Simulation summary

| compound | symmetry | case | theory | remark | result |
|---|---|---|---|---|---|
| Sr₂Hf₃O₈ | C2/m, No. 12 | - | r2SCAN | - | modulus of rigidity (G) 51 GPa; elastic modulus 134 GPa |
| La₂NiSe₂S₂ | I4/mmm, No. 139 | - | r2SCAN with the gap of HSE06, with independent particles | - | 248 nm k value of the film 1.29; n_film(248 nm) 3.32 |
| ordered AcZrTa₀.₅Nb₀.₅O₆ | P2, No. 3 | - | PBE0, of the electrons alone, at long wavelengths | - | birefringence δ 0.154; index of refraction 1.955 |
| Tb₂PS | R3̄m, No. 166 | - | r2SCAN | 4f levels left out | calculated E_gap 0.00 eV |
| Ni₆CrO₈ | Fm3̄m, No. 225 | - | r2SCAN+U | - | formation energy per atom -1.36 eV/atom |
| LiAl₇ | Fm3̄m, No. 225 | - | r2SCAN | - | calculated E_gap 0.00 eV |
| Cs₂NiTe₂ | Pnnm, No. 58 | - | Boltzmann transport at a constant relaxation time (r2SCAN's bands fitted to HSE06's, with spin-orbit coupling) | - | peak thermoelectric power factor (PF) for electrons at 600 K with a constant relaxation time of 10 fs 57.4 μW/(cm K²); best-axis power factor S²σ at optimal electron doping at 600 K for a relaxation time of 10 fs 169.9 μW/(cm K²); maximum p-type power factor at 600 K (τ = 10 fs) 10.3 μW/(cm K²); best-axis power factor S²σ at optimal hole doping at 600 K for a relaxation time of 10 fs 35.7 μW/(cm K²); conductivity mass for n-type doping of 10²¹ cm⁻³ at 600 K 1.02 m0; Seebeck coefficient at 600 K and an electron concentration of 10²¹ cm⁻³ in the constant relaxation time approximation -141 μV K⁻¹ |
| thallium(I) chloride | Cmmm, No. 65 | - | r2SCAN | - | net spin moment 0.00 μ_B/atom |
| Ta3Ir4In2Sb3 | P-43m | - | r2SCAN | - | ε_elec from r2SCAN 18.12 |
| Ca₅Ti₄O₁₃ | Cmc2₁, No. 36 | - | DD-r2SCANH | - | calculated E_gap 4.54 eV |
| MnSnGeO₆ | P4₂nm, No. 102 | - | r2SCAN+U | - | net spin moment 0.33 μ_B/atom |
| perovskite-type copper(II) tantalate | Pmmm, No. 47 | temperature: 300 | r2SCAN+U | - | relative weight of four-phonon processes in the scattering of heat-conducting phonons at 300 K (r2SCAN+U Boltzmann transport) 8.0 %; r2SCAN+U BTE phonon MFP at 50% thermal conductivity accumulation at 300 K 26.5 nm |